With rigid-ion Morse (force field), we obtain for TiGeSi2O8 (space group P3m1, No. 156) (at 5 GPa) a V/N of 18.7 Å^3/atom.
With DFT-r2SCAN, we obtain for Ti2NbN3 (space group I4/mmm, No. 139) (under biaxial strain of +2.25% in the (001) plane) a V/N of 10.3 Å^3/atom.
Calculations on In2Ga3AuSb6 (space group P3m1, No. 156) with PET-OMAD-S (machine-learned potential) yield a V/N of 30.5 Å^3/atom.
Calculations on Al4TeSeS2 (space group Fmm2, No. 42) with DFT-r2SCAN yield a V/N of 25.0 Å^3/atom.
With DFT-r2SCAN, we obtain for Tl3GeF7 (space group P4/mbm) (+1.6% biaxial strain in the (001) plane) a V/N of 17.3 Å^3/atom.
Calculations on Sc2InN3 (space group I4/mmm) (-1.5% biaxial strain in the (001) plane) with PET-MAD-S 1.6 (machine-learned potential) yield a V/N of 11.5 Å^3/atom.
Calculations on In3Ga2AlP6 (space group P3m1, No. 156) (under biaxial strain of -1.2% in the (0001) plane) with PET-MAD-S 1.6+D3(BJ) (machine-learned potential) yield a V/N of 22.3 Å^3/atom.
With MACE-MPA-0 (machine-learned potential), we obtain for HfTi3Si4 (space group P2_1/m, No. 11) (under biaxial strain of +1.5% in the (001) plane) a V/N of 15.7 Å^3/atom.